Calculated properties

Crystal, Symmetry, Case, Method, Result
Ba2CeYTi2N6, "P-1, No. 2", -, r2SCAN, theoretical density 5.58 g/cm3; decomposition energy (negative if stable) 26 meV per atom; E_coh 5.79 eV per atom
Be3B2N4, "P63mc, No. 186", "neutral vacant B site, B-rich limit", r2SCAN, E_form 6.07 eV